compound  symmetry  case  method  result
ZrPtGe  P-62m, hexagonal  same cell size and shape as ZrNiGe  r²SCAN  ⟨dNN⟩ 2.542 angstrom; average distance from the Pt site to its 12 nearest neighbors 2.803 angstrom
TiN  P-62m  on the lattice of TiO  r²SCAN  ⟨dNN⟩ 2.020 angstrom; average distance from the N site to its 5 nearest neighbors 2.070 angstrom
Ca2TeCl2  P-3m1, trigonal  same cell size and shape as Sr2TeCl2  r²SCAN  ⟨dNN⟩ 3.047 angstrom; average distance from the Ca site to its 7 nearest neighbors 3.171 angstrom
1T-titanium diselenide  P-3m1, trigonal  uniaxial ε_[1-100] = +2.4%, ε⊥ = 0  r2SCAN+D3(BJ)  ⟨dNN⟩ 2.550 angstrom; shortest center-to-vertex distance in the Ti coordination polyhedron 2.550 angstrom; longest Ti bond length in the first coordination shell 2.568 angstrom
Nb5Zn  P-62m, hexagonal  same cell size and shape as Zr5Zn  GGA-PBEsol  ⟨dNN⟩ 3.062 angstrom; average distance from the Nb site to its 12 nearest neighbors 3.091 angstrom
NbTiMn4  F-43m  on the lattice of HfTiMn4  GGA-PBEsol  ⟨dNN⟩ 2.527 angstrom; average distance from the Nb site to its 16 nearest neighbors 2.839 angstrom
B2PSb  R3m, rhombohedral  uniaxial ε_[0001] = +1.5%, ε⊥ = 0  r²SCAN  ⟨dNN⟩ 2.064 angstrom; shortest center-to-vertex distance in the Sb coordination polyhedron 2.184 angstrom; longest Sb bond length in the first coordination shell 2.333 angstrom
wurtzite cadmium telluride  P6_3mc, hexagonal  (11-20) plane strained biaxially by +1.5%, remaining dimensions unchanged  r²SCAN  ⟨dNN⟩ 2.864 angstrom; shortest center-to-vertex distance in the Cd coordination polyhedron 2.864 angstrom; longest Cd bond length in the first coordination shell 2.877 angstrom
Nb2PtPd  I4/mmm, tetragonal  same cell size and shape as Nb2PtNi  r²SCAN  ⟨dNN⟩ 2.744 angstrom; average distance from the Pd site to its 12 nearest neighbors 2.779 angstrom
BaSiN2  I-42d, tetragonal  (110) plane strained biaxially by +2.4%, remaining dimensions unchanged  r²SCAN  ⟨dNN⟩ 2.039 angstrom; shortest center-to-vertex distance in the Ba coordination polyhedron 2.864 angstrom; longest Ba bond length in the first coordination shell 2.900 angstrom
Al3N2P  I-4m2, tetragonal  same cell size and shape as Ga3N2P  r²SCAN  ⟨dNN⟩ 2.040 angstrom; average distance from the Al site to its 4 nearest neighbors 2.095 angstrom
B2 PdCu  Pm-3m, cubic  (111) plane strained biaxially by -1.5%, remaining dimensions unchanged  r²SCAN  ⟨dNN⟩ 2.546 angstrom; shortest center-to-vertex distance in the Cu coordination polyhedron 2.546 angstrom; longest Cu bond length in the first coordination shell 2.581 angstrom
Ga4AlAs5  I-4, tetragonal  -  HSE  ⟨dNN⟩ 2.460 angstrom; cell length a 8.986 angstrom; c 5.683 angstrom; average distance from the As site to its 4 nearest neighbors 2.461 angstrom
BaCd3Te4  P4/mmm, tetragonal  same cell size and shape as BaCa3Te4  r²SCAN  ⟨dNN⟩ 3.046 angstrom; average distance from the Cd site to its 6 nearest neighbors 3.256 angstrom
Cr3Si  Pm-3n  -3.6% biaxial strain in the (110) plane, other dimensions held  r²SCAN  ⟨dNN⟩ 2.244 angstrom; shortest center-to-vertex distance in the Si coordination polyhedron 2.424 angstrom; longest Si bond length in the first coordination shell 2.492 angstrom
PNO  I212121  +1.6% uniaxial strain along [100], other dimensions held  r²SCAN  ⟨dNN⟩ 1.575 angstrom; shortest center-to-vertex distance in the P coordination polyhedron 1.563 angstrom; longest P bond length in the first coordination shell 1.599 angstrom